Formula & Symmetry & System & Theory & Shortest iodine-nitrogen distance [Å] & Shortest iodine-titanium distance [Å] & off-center displacement of I from the vacancy at the nearest ideal Ti site [Å] & off-centre distance of I from the nearest N vacancy site [Å] \\
\hline
cubic TiN (titanium nitride) & Fm$\bar{3}$m, cubic & diffusion of interstitial I, at rest I takes a site of N and pushes that atom out, at the highest saddle for diffusion in three dimensions, I next to 3 N and 3 Ti, host N/Ti displaced off the lattice sites & r2SCAN & 2.01 & 2.38 & 1.18 & 1.3 \\